First-principles data

1. perovskite CaTiO₃ with 2 Gd substituting for Ca and 1 Ca vacancy per 8 formula units, configuration: lowest-energy found, stress: none, space group: Pm, axes: pseudocubic (a ≤ b ≤ c): PBEsol on r²SCAN+rVV10 geometries (remark: not checked against measurements) average a-axis dynamical effective charge of gadolinium 3.71 e, average Gd Born charge Z* parallel to b 3.76 e, average Born effective charge of Gd along the c axis 4.08 e, average a-axis dynamical effective charge of calcium 2.44 e, average Ca Born charge Z* parallel to b 2.47 e, average Born effective charge of Ca along the c axis 2.50 e
2. OH-covered monoclinic HfO₂(-111) (2.3 terminal OH nm⁻², 2.3 bridging OH nm⁻²), band of the symmetric Hf-O stretch of OH bonded to two Hf (mixed with the bend of OH bonded to two Hf; one mode per cell) at the reacting site after the step OH* + MeSO3H → O3SMe* + H2O, 1.3 nm² per periodic cell: r²SCAN+rVV10 (remark: the product may have lower forms; less sure, as it couples to atoms that were held) contribution of the assigned motion to the band 60 %